First-principles data

Calculations on the (001) NaRhF6 surface (space group Fm-3m) (slab thickness = 4.2 Å) with HSE06 yield an electron affinity of 7.26 eV.